SevenNet-l3i5 (machine-learned potential) predicts that PdNi₃ (P2₁/m) has a formation energy from the elements of 0.02 eV/atom.
vdW-DF-cx gives α-stannous sulfide (Pnma) a formation energy from the elements of -0.64 eV/atom. Experimentally, SnS (Pnma) has a formation enthalpy of -100 kJ/mol (298 K).
PW91 gives Sc₅InN₆ (C2/m) (remark: doubtful: it includes the strain energy of another functional's geometry) a formation energy from the elements of -1.58 eV/atom.
DFT-LDA predicts that PdNiSi2 (P21/m) (remark: doubtful: it includes the strain energy of another functional's geometry) has a formation energy from the elements of -0.57 eV/atom.